With r2SCAN+rVV10, we obtain for AgScF$_{6}$ in P$\bar{1}$ a net magnetization of 0.0 μB/atom.
Calculations on Cs6K2O in I4/mmm with r2SCAN+rVV10 yield a net magnetization of 0.1 μB/atom.
Calculations on AgTi$_{2}$Si$_{2}$N$_{5}$ in P$\bar{3}$m1 with r2SCAN+rVV10 yield a net magnetization of 0.0 μB/atom.
With HSE06, we obtain for CaO$_{2}$ in Pnma a net magnetization of 0.0 μB/atom.
Calculations on La$_{5}$AcIn$_{2}$ in I4/mmm with PBEsol yield a net magnetization of 0.0 μB/atom.
Calculations on monoclinic Ba6AuInN2 in Cm, #8 with PBEsol yield a net magnetization of 0.0 μB/atom.
Calculations on PbSeO3 in P21/m with r2SCAN yield a net magnetization of 0.0 μB/atom.
With r2SCAN+rVV10, we obtain for SiNI in Pca2$_{1}$ a net magnetization of 0.0 μB/atom.
With HSE06, we obtain for cubic perovskite BaNbO3 in Pm-3m a net magnetization of 0.0 μB/atom.
With HSE06, we obtain for Tl2SrO2 in P-3m1 a net magnetization of 0.0 μB/atom.
With r2SCAN, we obtain for KTl in Cmce a net magnetization of 0.0 μB/atom.
Calculations on ScNi$_{2}$ in Fd$\bar{3}$m with PBE yield a net magnetization of 0.0 μB/atom.
With r2SCAN+rVV10, we obtain for KAc$_{2}$SbTe$_{5}$ in Pmm2 a net magnetization of 0.0 μB/atom.
Calculations on KNaAsP2 in Fmmm with r2SCAN+rVV10 yield a net magnetization of 0.0 μB/atom.
Calculations on BaTa$_{2}$Se$_{4}$ in Imm2 with r2SCAN yield a net magnetization of 0.0 μB/atom.
With r2SCAN+rVV10, we obtain for ScCr$_{2}$Ga in I4/mmm a net magnetization of 0.0 μB/atom.
Calculations on cubic LiCa2MnH6 in Fm-3m, #225 with r2SCAN yield a net magnetization of 0.0 μB/atom.
Calculations on K$_{2}$Na$_{3}$NpO$_{6}$ in C2/m with r2SCAN yield a net magnetization of 0.0 μB/atom.
Calculations on SrIrAl$_{3}$ in I4mm with r2SCAN yield a net magnetization of 0.0 μB/atom.
Calculations on double perovskite Sr$_{2}$YSbO$_{6}$ with r2SCAN yield a net magnetization of 0.0 μB/atom.
Calculations on Tl$_{2}$LaICl$_{4}$ in P4/mmm with PBEsol yield a net magnetization of 0.0 μB/atom.
With PBE, we obtain for ZrSBr in Pmmn a net magnetization of 0.0 μB/atom.
With r2SCAN+rVV10, we obtain for Cs$_{4}$ZrTe$_{3}$Se in P2$_{1}$/m a net magnetization of 0.0 μB/atom.
With r2SCAN, we obtain for Rh$_{3}$Zn$_{2}$Al$_{2}$ in I4/mmm a net magnetization of 0.0 μB/atom.
With r2SCAN, we obtain for LiHg3S3I in R3m a net magnetization of 0.0 μB/atom.
Calculations on TlVO$_{3}$ in Pbcm with HSE06+D3 yield a net magnetization of 0.0 μB/atom.
Calculations on LuCuZnSe$_{3}$ in Cmc2$_{1}$ with r2SCAN yield a net magnetization of 0.0 μB/atom.
With r2SCAN, we obtain for La$_{2}$NBr$_{3}$ in C2/c a net magnetization of 0.0 μB/atom.
Calculations on TlTaCl6 in P-1 with r2SCAN+rVV10 yield a net magnetization of 0.0 μB/atom.
With r2SCAN+rVV10, we obtain for K$_{2}$CN$_{2}$ in C2/m a net magnetization of 0.0 μB/atom.
With r2SCAN, we obtain for Sr$_{3}$Ga$_{2}$TiO$_{8}$ in Pm a net magnetization of 0.0 μB/atom.
Calculations on KBe2(CO3)2F in R3 with r2SCAN yield a net magnetization of 0.0 μB/atom.